Computed values

(110)-oriented zinc-blende InP surface, film 6.3 angstroms in thickness
functional: HSE06@PBE
calculated minimum direct band gap: 1.748 eV
measured: bulk InP (sphalerite, F-43m): band gap 1.3 eV

(112̄0)-oriented Ga₂AlSbAs₂ surface in No. 156, film 8.3 angstroms in thickness
functional: DFT (LDA)
calculated minimum direct band gap: 1.073 eV